DFT results

Recoil-free γ-ray resonance absorption by gold-197 in FePd$_6$Au [P4/mmm] was studied in r2SCAN, where its gold quadrupole splitting Δ equals 0.25 mm/s, its zz component of the Au electric-field-gradient tensor in its principal axis system equals 2.39 ×10²¹ V/m² and its quadrupole asymmetry parameter for gold equals 0.00. K3Sc2NpSe6 [C2/m] was studied in HSE06, where its theoretical smallest direct gap equals 1.93 eV. Recoil-free γ-ray resonance absorption by gold-197 in AuIrSe$_4$ [P2/m] was studied in r2SCAN, where its gold quadrupole splitting Δ equals 2.66 mm/s, its zz component of the Au electric-field-gradient tensor in its principal axis system equals 24.6 ×10²¹ V/m² and its quadrupole asymmetry parameter for gold equals 0.34. Within r2SCAN, Hg$_2$VO$_3$(AsO$_4$) [Cm] is found to have a zz component of the Hg electric-field-gradient tensor in its principal axis system of 17.4 ×10²¹ V/m², a quadrupole asymmetry parameter for mercury of 0.39, a size of the Hg NMR quadrupolar coupling C$_Q$ of 163 MHz and a highest NQR transition frequency for Hg of 83.5 MHz. Within r2SCAN, CrRh$_2$ [Cmcm] is found to have a mean spins by Hirshfeld partitioning (Cr) of 2.55 μB. Within r2SCAN shifted to the HSE06 gap, CaPaAsO$_2$ [I4mm] is found to have a direct absorption onset at α = 10 μm⁻¹ of 1.36 eV. Within r2SCAN with HSE06 band edges, Co on Nb's site in baddeleyite-type NbON [P21/c] (in equilibrium with the phases into which the crystal would decompose) (remark: further charges may be stable) is found to have a defect formation energy ΔH$_D$,q (q = -4, E$_F$ = E$_V$) of 13.94 eV. RuNiBa<sub>2</sub>O<sub>6</sub> [R-3m, no. 166] was studied in HSE06, where its theoretical band gap equals 0.85 eV. Ca5Ga2Ge [I4/mcm] was studied in r2SCAN, where its size of the Ge NMR quadrupolar coupling C$_Q$ equals 0.363 MHz and its highest NQR transition frequency for Ge equals 0.060 MHz. ErH2 in contact with ZnO(10-10) was studied in r2SCAN, where its interface energy E$_{int}$ equals -3.77 J/m². Sr$_3$AlGe$_2$ [Pnma] was studied in r2SCAN, where its net magnetization equals 0.00 μB/atom. Within r2SCAN, brannerite-type magnesium metavanadate [C2/m] is found to have a polaron mass for electrons of 9.6 m_e. ScHfAu$_2$ [P4/mmm] was studied in r2SCAN, where its zz component of the Au electric-field-gradient tensor in its principal axis system equals -7.61 ×10²¹ V/m², its quadrupole asymmetry parameter for gold equals 0.97, its size of the Au NMR quadrupolar coupling C$_Q$ equals 101 MHz and its highest NQR transition frequency for Au equals 57.7 MHz. Within r2SCAN+rVV10, BaAuBi [I4$_1$md] is found to have a size of the Au NMR quadrupolar coupling C$_Q$ of 513 MHz and a highest NQR transition frequency for Au of 256 MHz. Recoil-free γ-ray resonance absorption by gold-197 in Pd$_3$CuAu [C2/c] was studied in r2SCAN, where its gold quadrupole splitting Δ equals -0.57 mm/s, its zz component of the Au electric-field-gradient tensor in its principal axis system equals -5.25 ×10²¹ V/m² and its quadrupole asymmetry parameter for gold equals 0.34. Within r2SCAN with spin–orbit coupling, MnFeSi [P3m1] is found to have a magnetocrystalline anisotropy constant of -0.18 MJ/m³ and a magnetocrystalline energy of -0.024 meV per magnetic atom. Recoil-free γ-ray resonance absorption by iridium-193 in CrFeIr$_2$ [Pmmm] was studied in r2SCAN, where its iridium quadrupole splitting Δ equals 1.98 mm/s, its zz component of the Ir electric-field-gradient tensor in its principal axis system equals 12.8 ×10²¹ V/m² and its quadrupole asymmetry parameter for iridium equals 0.06. Pd(SO4)2 [C2/m] (at 600 K) was studied in r2SCAN+rVV10, where its phonon frequency below which 90% of the heat is carried for a grain size of 100 nm equals 355 cm⁻¹. a ScNiSb(100)/MoO$_3$(100) heterostructure was studied in r2SCAN+rVV10 with HSE06 band edges (remark: this method missed its lab check), where its CBM of ScNiSb relative to MoO$_3$ equals 0.10 eV. Within r2SCAN with spin–orbit coupling, electron carriers in BaCaSi [Pnma] (remark: The undoped crystal's own electrons and holes change the coefficient by 10 μV/K or more up to 10¹⁸ per cm³ at 600 K and up to 10¹⁹ at 900 K, and the second set's often at heavier doping and lower temperature too. Those values hang on the gap, and on giving electrons and holes the same relaxation time. r2SCAN usually makes a gap too narrow. HSE06 gives these bands a gap of 0.68 eV) is found to have a peak thermoelectric power factor per relaxation time at 600 K of 10 ×10¹⁰ W/(m K² s). Rb$_2$LiVBr$_6$ [C2/m] was studied in r2SCAN with spin–orbit coupling, where its magnetocrystalline anisotropy constant equals 0.031 MJ/m³ and its magnetocrystalline energy equals 0.057 meV per magnetic atom. Within r2SCAN with spin–orbit coupling, FeGe [I4/mmm] is found to have a magnetocrystalline anisotropy constant of -0.80 MJ/m³ and a magnetocrystalline energy of -0.15 meV per magnetic atom. Within r2SCAN+U, a substitutionally disordered alloy of Ni$_{0.938}$Cr$_{0.062}$O [Fm-3m] is found to have a total spin moment per atom of 0.00 μB/atom. CrRhPt [C2/m] was studied in r2SCAN with spin–orbit coupling, where its orbital moment per Cr atom for M ∥ [−0.02 1 −0.61] equals 0.053 Bohr magnetons, its orbital moment per Rh atom for M ∥ [−0.02 1 −0.61] equals 0.007 Bohr magnetons, its orbital moment per Cr atom for M ∥ [−0.07 1 0.39] equals 0.046 Bohr magnetons and its orbital moment per Rh atom for M ∥ [−0.07 1 0.39] equals 0.006 Bohr magnetons. Co$_2$Pt [Cmcm] was studied in r2SCAN with spin–orbit coupling, where its orbital moment per Co atom (M ∥ a) equals 0.073 Bohr magnetons, its orbital moment per Pt atom (M ∥ a) equals 0.082 Bohr magnetons, its cobalt orbital moment m$_{orb}$ for S ∥ c equals 0.067 Bohr magnetons and its platinum orbital moment m$_{orb}$ for S ∥ c equals 0.098 Bohr magnetons. Holes in BaPdAs2 [Cmcm] was studied in r2SCAN with spin–orbit coupling (remark: The undoped crystal's own electrons and holes change the coefficient by 10 μV/K or more up to 10²¹ per cm³ at 300 K, up to 10²¹ at 600 K and up to 10²¹ at 900 K, and the second set's often at heavier doping and lower temperature too. Those values, of which some even have their sign reversed, hang on the overlap, and on giving electrons and holes the same relaxation time. r2SCAN can close a real gap), where its peak thermoelectric power factor per relaxation time at 600 K equals 0.058 ×10¹⁰ W/(m K² s). Within r2SCAN, TiTa$_5$Ir$_2$ [P-4m2] is found to have a zz component of the Ir electric-field-gradient tensor in its principal axis system of 3.75 ×10²¹ V/m² and a quadrupole asymmetry parameter for iridium of 0.83. Within r2SCAN, recoil-free γ-ray resonance absorption by gold-197 in Cu$_2$AgAu$_2$Zn$_2$ [C2/m] is found to have a gold quadrupole splitting Δ of -0.11 mm/s, a zz component of the Au electric-field-gradient tensor in its principal axis system of -0.93 ×10²¹ V/m² and a quadrupole asymmetry parameter for gold of 0.73. Tl2MoF6 [P-3m1] was studied in r2SCAN with spin–orbit coupling, where its molybdenum orbital moment m$_{orb}$ for S ∥ c equals -0.062 Bohr magnetons and its orbital moment per Mo atom (M ∥ a) equals -0.143 Bohr magnetons. Within HSE06 with spin–orbit coupling, electron carriers in Bi$_3$AsTe$_6$ [R3m] is found to have a S at carrier concentration 1e+18 cm⁻³ and T = 600 K of -5 μV K⁻¹. Within r2SCAN with spin–orbit coupling, Y$_2$V$_2$Fe$_{15}$ [R-3m] is found to have an yttrium orbital moment m$_{orb}$ for S ∥ c of -0.008 Bohr magnetons and an orbital moment per Y atom (M ∥ a) of -0.006 Bohr magnetons. Within r2SCAN, Ba2CeNpO6 [Fm-3m] is found to have a Np–O nearest-neighbor distance of 2.21 Å, a Ce–O nearest-neighbor distance of 2.23 Å and a Ba–O nearest-neighbor distance of 3.14 Å.